Simulation summary

| compound | symmetry | system | theory | remark | result |
|---|---|---|---|---|---|
| Ti₃AlC | Pm-3m, cubic | copper dissolved at low concentration | DFT (r2SCAN) | it replaces Al | heat of solution at saturation 0.24 eV; change of volume -2.3 Å³ per solute atom; strongest binding with a neighbouring vacancy -0.21 eV |
| NiCu3 | Pm-3m | dilute Al solute | DFT (r2SCAN) | it replaces Cu | heat of solution at saturation 0.11 eV; change of volume 1.9 Å³ per solute atom |
| BaNi₉As₅ | P6₃/mmc, hexagonal | copper dissolved at low concentration | DFT (r2SCAN) | it replaces Ni | heat of solution at saturation -0.01 eV; change of volume 1.8 Å³ per solute atom |
| Pd2Si | P-62m | dilute Sc solute | DFT (r2SCAN) | it replaces Pd | heat of solution at saturation 0.34 eV; change of volume 6.4 Å³ per solute atom |